Within r2SCAN+rVV10, orthorhombic LaGaO3(100) grown on orthorhombic perovskite GdGaO3(001) is found to have a work of separation (WoS) of 3.25 J/m², a shortest nearest-neighbor distance across the interface of 1.96 angstrom and an interface dipole of -0.105 eV.
Fm-3m Al(111) on C2/m MnPS3(001) was studied in r2SCAN+rVV10 (remark: this method failed a lab check: work of separation), where its work of separation (WoS) equals 0.281 J/m².
tetragonal ZnF2(100) grown on monoclinic Pb2O3(100) was studied in r2SCAN+rVV10, where its work of separation (WoS) equals 0.586 J/m², its shortest nearest-neighbor distance across the interface equals 1.98 angstrom and its interface dipole equals 2.19 eV.
Within r2SCAN+rVV10, V(110) on a polar orthorhombic hafnia-type HfO2(210) substrate (remark: this method failed a lab check: a work of adhesion's change between two substrates) is found to have an interfacial cleavage energy of 2.16 J/m², a work of adhesion (capped at twice the metal surface energy) of 2.16 J/m² and an angle of contact of 105 degrees.